DFT results

ZnInGaO₄ (indium gallium zinc oxide) [R3m], Au in an interstitial position / r²SCAN / distance from the Au atom to its nearest neighbour, O (charge +1): 1.97 Å